MoW$_{3}$Se$_{2}$S$_{6}$ (space group P-6m2); HSE; theoretical VBM–CBM gap: 1.06 eV
CaPd2Sb2 (space group P4/nmm); HSE; theoretical VBM–CBM gap: 0.00 eV
CaLa2Cu (space group Cmcm); r²SCAN; theoretical VBM–CBM gap: 0.00 eV
RbClF$_{2}$ (space group P6$_{3}$/mmc); r²SCAN; theoretical VBM–CBM gap: 3.90 eV
LaTlFr$_{2}$I$_{6}$ (space group Fm-3m); HSE; theoretical VBM–CBM gap: 3.64 eV
PbO (space group Pnma); HSE; theoretical VBM–CBM gap: 2.55 eV [measured: PbO (tetragonal, P4/nmm): band gap = 1.9 eV (indirect)]
YCrF5 (space group P21/c); r2SCAN+U; theoretical VBM–CBM gap: 3.11 eV
MgGaCrO4 (space group P4122); HSE; theoretical VBM–CBM gap: 5.19 eV
CsMo$_{4}$O$_{28}$P$_{7}$ (space group P-1); HSE; theoretical VBM–CBM gap: 3.23 eV
ZnBaO$_{2}$ (space group R-3m); HSE; theoretical VBM–CBM gap: 3.88 eV
C$_{20}$H$_{20}$N$_{2}$NiO$_{10}$ (space group P-1); r2SCAN+rVV10; theoretical VBM–CBM gap: 2.67 eV
AgLa$_{3}$GeTe$_{7}$ (space group P6$_{3}$); HSE; theoretical VBM–CBM gap: 1.06 eV
Mg5Ir6Sn (space group Cmmm); HSE; theoretical VBM–CBM gap: 0.00 eV
HfFeTl$_{2}$O$_{6}$ (space group R3); r2SCAN+U; theoretical VBM–CBM gap: 0.00 eV
C$_{13}$H$_{11}$N$_{7}$O$_{3}$ (space group P2/c); HSE; theoretical VBM–CBM gap: 3.20 eV
spinel Fe$_{2}$CoO$_{4}$; GW (G0W0 from HSE06); theoretical VBM–CBM gap: 2.39 eV
CoFe$_{7}$ (space group Cmmm); r²SCAN; theoretical VBM–CBM gap: 0.00 eV
CoVP$_{2}$ (space group Pmc2$_{1}$); r²SCAN; theoretical VBM–CBM gap: 0.00 eV
Cs2SiTeSeS (space group C2/m); HSE; theoretical VBM–CBM gap: 3.01 eV
RbSH (space group R3m); HSE; theoretical VBM–CBM gap: 4.30 eV
AgMnF4 (space group P21/c); HSE; theoretical VBM–CBM gap: 2.92 eV
Mn$_{2}$Cs$_{3}$Cl$_{2}$F$_{5}$ (space group I4/mmm); HSE; theoretical VBM–CBM gap: 5.81 eV
Mo$_{5}$W$_{6}$Nb (space group Immm); r²SCAN; theoretical VBM–CBM gap: 0.00 eV
MnTl$_{2}$Cs$_{2}$Cl$_{6}$ (space group C2/m); HSE; theoretical VBM–CBM gap: 4.16 eV